{"formula": "Li6Ge2O7", "sg": "P21/c, no. 14", "xc": "r2SCAN", "computed least direct gap [eV]": 4.74}
{"formula": "ordered BaTe0.5Se0.5", "sg": "R-3m, no. 166", "xc": "HSE06", "computed least direct gap [eV]": 2.75, "computed band gap with spin-orbit coupling [eV]": 2.13, "computed least direct gap with spin-orbit coupling [eV]": 2.54}